DFT results

## TiW (No. 65)
PET-MAD-S 1.6 (machine-learned potential) results
enthalpy of formation: -0.05 eV per atom

## Ti3CN2 (Immm)
PET-OMAD-S (machine-learned potential) results
enthalpy of formation: -1.67 eV per atom

## MgTiB$_{4}$ (No. 191)
PET-MAD-S 1.6 (machine-learned potential) results
enthalpy of formation: -0.65 eV per atom

## TiWMoReS$_{8}$ (No. 25)
PBE+D3(BJ) results
enthalpy of formation: -0.99 eV per atom

## GeSb$_{2}$Te$_{4}$ (GST124) (No. 160)
rev-vdW-DF2 results
enthalpy of formation: -0.11 eV per atom
measured: GeSb2Te4 (phase not stated): formation enthalpy -92 kJ/mol

## KSbO$_{3}$ (potassium metaantimonate) (No. 148)
PBE+D3(BJ) results
remark: doubtful: it includes the strain energy of another functional's geometry
enthalpy of formation: -1.45 eV per atom

## In$_{2}$TeSe (No. 160), 2D slab, 1L nanosheet
r2SCAN+D3(BJ) results
enthalpy of formation: -0.48 eV per atom

## L12 Zr$_{3}$Al
BLYP results
remark: doubtful: it includes the strain energy of another functional's geometry
enthalpy of formation: -0.28 eV per atom

## YFe$_{3}$ (No. 166)
SevenNet-l3i5 (machine-learned potential) results
enthalpy of formation: -0.14 eV per atom

## FeSi-type RhSn
optB88-vdW results
remark: doubtful: it includes the strain energy of another functional's geometry
enthalpy of formation: -0.15 eV per atom

## AgCu$_{2}$Sn (No. 63)
r2SCAN meta-GGA results
enthalpy of formation: 0.09 eV per atom

## LaB$_{2}$C$_{2}$ (No. 127)
GGA-PBEsol results
remark: doubtful: it includes the strain energy of another functional's geometry
enthalpy of formation: -0.43 eV per atom

## HfMoN2 (P-6m2)
MACE-MPA-0 (machine-learned potential) results
enthalpy of formation: -0.93 eV per atom

## B$_{8}$N$_{4}$AsP$_{3}$ (No. 160)
GGA-PBEsol results
enthalpy of formation: -0.24 eV per atom

## ScAl$_{2}$P$_{3}$ (No. 187)
GGA-PBE results
enthalpy of formation: -0.70 eV per atom

## Ti$_{2}$WSSe$_{5}$, 2D slab
PET-OMAD-S (machine-learned potential) results
enthalpy of formation: -0.88 eV per atom